* trigonal Pt3S2Se4 [P-3m1, trigonal], neutral vacant Se site (Va_{Se}) (site 2 of 2), 36-atom cell, μ_i = μ_i(pure element): r²SCAN+D3(BJ)-ATM (remark: doubtful: it includes the strain energy of another functional's geometry) formation enthalpy 1.97 eV
* orthorhombic In2Mg2Ba4Si3Ge [Fmm2, orthorhombic], neutral antisite Ge on the Mg sublattice (Ge_{Mg}) (next to 1 Ge and 2 Si), 24-atom host supercell: PBEsol electronic DOS in a window of about ±0.4 eV centered on the Fermi energy 0.409 states/eV per atom
* orthorhombic Al6CoIr5(010) [Cmmm, orthorhombic], t_film = 12.7 Å: LDA net magnetization 0.00 μ_B/atom
* orthorhombic TiZrHfN3 [Imm2, orthorhombic]: PBEsol electronic DOS in a window of about ±0.2 eV centered on the Fermi energy 0.390 states/eV per atom